Simulation summary

V_P (q = 0) (site 2 of 2) in trigonal Al6P5N (space group P31m, no. 157) (supercell of 36 atoms) was studied in DFT-HSE06, where its highest spin moment of any atom equals 0.051 Bohr magnetons.

As_Si in monoclinic CaGeSi (space group Cm, no. 8) (1-in-12 replacement) was studied in DFT-r2SCAN (remark: doubtful: it includes the strain energy of another functional's geometry), where its ΔE_sub equals -0.2 eV.